Calculated properties

DFT-r2SCAN gives the (111) surface of B2 RuAl (Pm-3m) (ending in Al over Ru and, on the other side, ending in Ru over Al) a surface energy γ̄ (mean of top and bottom surfaces) of 3.11 J m⁻² and a half the trace of the mean surface stress tensor (tensile positive) of 1.8 N/m.

DFT-r2SCAN predicts that the (101) facet of MgCdSi2P4 (I-4) (terminated by half a layer of Cd, with P beneath) has a surface energy γ̄ (mean of top and bottom surfaces) of 1.13 J m⁻² and a half the trace of the mean surface stress tensor (tensile positive) of 0.9 N/m.

DFT-r2SCAN predicts that the (001) facet of ordered Ge0.75Si0.25 (P-4m2) (Ge-terminated, with Si beneath and, on the other side, Ge-terminated, with Ge and Si beneath) has a surface energy γ̄ (mean of top and bottom surfaces) of 1.17 J m⁻², a bulk CBM minus lowest unoccupied surface-state energy of 0.55 eV and a half the trace of the mean surface stress tensor (tensile positive) of 0.7 N/m.

DFT-r2SCAN predicts that the (100) facet of La2NiGa12 (P4/nbm) (terminated by 4 Ga, with 2 Ga beneath and, on the other side, terminated by 2 Ga, with La2NiGa4 beneath) has a surface energy γ̄ (mean of top and bottom surfaces) of 1.04 J m⁻² and a half the trace of the mean surface stress tensor (tensile positive) of 1.0 N/m.

DFT-r2SCAN gives the (103) facet of Y3Co4B4N3 (I4/mmm) (Y-terminated, with Y and Co beneath and, on the other side, Y-terminated, with Co beneath) a surface energy γ̄ (mean of top and bottom surfaces) of 2.84 J m⁻² and a half the trace of the mean surface stress tensor (tensile positive) of 1.9 N/m.

DFT-r2SCAN gives the (100) facet of Co21Ge2B6 (Fm-3m) (B-terminated, with 2 Ge beneath and, on the other side, terminated by 4 Co, with 4 Co and Co5B4 beneath) a surface energy γ̄ (mean of top and bottom surfaces) of 2.30 J m⁻² and a half the trace of the mean surface stress tensor (tensile positive) of 0.9 N/m.

DFT-r2SCAN predicts that the (001) surface of La2Ti3VO10 (I-4m2) (ending in O over La, O, O, Ti, O and V and, on the other side, ending in TiO2 over O, La, O, O, Ti, O and V) has a surface energy γ̄ (mean of top and bottom surfaces) of 1.32 J m⁻² and a half the trace of the mean surface stress tensor (tensile positive) of 1.8 N/m.

DFT-r2SCAN predicts that the (100) facet of MgV6O15 (Cm) (O-terminated, with O and O beneath and, on the other side, O-terminated, with Mg beneath) has a surface energy γ̄ (mean of top and bottom surfaces) of 0.56 J m⁻² and a half the trace of the mean surface stress tensor (tensile positive) of -1.0 N/m.